Simulation summary

With RPBE-D3//r2SCAN+rVV10, we obtain for CF2 on hydroxylated α-cristobalite SiO2(101) with 4.9 Q3 silanols per nm² (coverage 0.61 per nm², reacted: CHOF2 (with OH from the surface, on Si)) (remark: the same calculation in r2SCAN+rVV10 missed its lab check; other products may be lower) a reactive adsorption energy from the gas (negative if exothermic) of -1.33 eV.
Calculations on Hf(OEt)4 adsorbed on Si(100)-(2×1), with one Cl on each dimer atom (coverage 0.42 per nm², reacted: HfC8H20O4Cl2 (with Cl2 from the surface, on Si)) with RPBE-D3//r2SCAN+rVV10 (remark: not checked against measurements; counts from the monomer, though the vapour can be largely dimers; other products may be lower) yield a reactive adsorption energy from the gas (negative if exothermic) of -0.66 eV.